We ran r2SCAN on BaSrBi₂S₅ [Cm, no. 8] and found that its highest zone-centre vibration of the computed cell is 277.7 cm⁻¹ and its energy of mixing from Ba2Bi2S5 and Sr2Bi2S5 in the C2/m structure is 3.288 meV/atom.
When W₄Nb₃Mo [Cm, no. 8] (+1.5% biaxial strain in the (001) plane) is calculated with r2SCAN, the lattice constant a is 5.634 Å, the lattice constant b is 9.195 Å, the lattice constant c is 5.504 Å, the density is 13.74 g/cm³, the mean distance to the nearest neighbour is 2.733 Å and the shortest distance from W to its first shell of neighbours is 2.729 Å.